Formula, Symmetry, System, Theory, Remark, Result
tetragonal Be4GeS6, I-42d, -, hybrid DFT (HSE06), -, atomic volume 16.2 Å³ per atom
Ti4Sb2S11, P3, -, r2SCAN+rVV10, -, volumetric mass density 3.23 g/cc; signed distance to the hull of all other phases (positive above) 48 meV per atom; cohesive energy (E_coh) 4.59 eV/atom
Ag7RhP8N16, P2, -, r2SCANh, -, computed E_g 2.43 eV
monoclinic LiSr15O32, Cm, -, r2SCAN0, -, volumetric mass density 4.65 g/cc; signed distance to the hull of all other phases (positive above) 34 meV per atom
Hg4Te3Se, Pmn21, -, r2SCAN+rVV10, -, magnetization M 0.00 μB per atom
CaIn2As2, P63/mmc, -, r2SCAN+rVV10, -, atomic volume 26.5 Å³ per atom
cubic Mo3VC3, Pm-3m, (100) surface, DFT (r2SCAN), "on the VMoC2 side of (100), nearest to C and Mo", DFT-r2SCAN reaction barrier for H2O dissociation starting from the free molecule and clean surface 0.16 eV; energy barrier for H2O dissociation from the molecularly adsorbed state (r²SCAN) 0.81 eV; r2SCAN transition-state energy for H2O dissociation 0.16 eV; final-state energy for H2O dissociation onto adjacent sites (r2SCAN) -0.18 eV
hexagonal gallium monoxide, P6_3/mmc, "scheme: MBD-FI, parts: layers", the tool for HSE06 with many-body dispersion, -, "E_exf (HSE06, no dispersion) -0.4 meV Å⁻²"
cubic AlGa3Co8Ta4, Pm-3m, -, DFT (r2SCAN), -, "root-mean-square band velocity at E_F 5.22 10⁵ m/s; intraband plasma frequency for a-axis polarisation 3.20 eV; plasma frequency ω_p along b 3.20 eV; ω_p,c 3.20 eV"
orthorhombic aluminum antimonate, P2_12_12, -, r2SCAN+rVV10, -, signed distance to the hull of all other phases (positive above) 30 meV per atom
Sr7HgSc16Se32, C2/m, -, HSEsol, -, atomic volume 26.2 Å³ per atom
hexagonal ZrHfAs2, P-6m2, -, DFT (r2SCAN), -, bulk modulus 130 GPa